Calculated properties

compound	symmetry	system	functional	remark	result
amorphous In-Ga-Zn oxide (In:Ga:Zn = 1:1:2)	-	Zn atom (bonded to 4 O at 1.97 to 2.09 Å), defect-free, quenched sample 2	HSE06 on r2SCAN geometries	such values missed their lab check; a learned potential made the glass	quadrupole coupling C_Q of ⁶⁷Zn -21.3 MHz
cubic elemental silicon (Si)	#227	(111) cleavage with Te replacing Si atoms at the fracture plane, Γ_Te = 1.95 nm⁻² (1 per 4 primitive 2D cells), cell charge q = 0, cleaved between atomic planes spaced by 2.36 Å	DFT-r2SCAN	-	rigid separation energy (at a rigid opening of 0.25 Å) 0.209 J/m²; rigid separation energy (at a rigid opening of 0.45 Å) 0.528 J/m²; rigid separation energy (at a rigid opening of 0.65 Å) 0.863 J/m²; rigid separation energy (at a rigid opening of 0.9 Å) 1.245 J/m²; rigid separation energy (at a rigid opening of 1.4 Å) 1.826 J/m²; rigid separation energy (at a rigid opening of 2.2 Å) 2.249 J/m²
(0001) LaF3	-	ligand transfer F* + Hacac → acac* + HF, which hands acac to a top La atom (originally bonded to 9 F), simulation cell with a 1.33 nm² cross-section parallel to the surface	RPBE//r2SCAN+rVV10	not checked against measurements	adsorption energy before reaction (negative if bound) 0.03 eV; reaction energy (from the separated reactants to the separated products, in the surface's lowest form found) 0.73 eV
a free-standing (100) film of 8 cation layers cut from tetragonal (P42/nmc) HfO2	-	indexed on a 3.6 × 3.6 × 5.2 Å cell, with 1 HCl taken up on each face per 37 Å² cell	r2SCAN+rVV10	not checked against measurements; sensitive to the arrangement of H; the k-mesh can miss a band edge	ionisation energy (mean of both faces) 8.02 eV; electron affinity (mean of both faces) 3.17 eV; calculated band gap (counting any surface states) 4.85 eV